Computed values

Within SevenNet-l3i5 (machine-learned potential), the neutral hydrogen interstitial (H$_{i}$) in orthorhombic GaIn$_4$N$_5$ (No. 44) (30-atom cell, from the pure elements) is found to have a defect formation energy of 0.03 eV.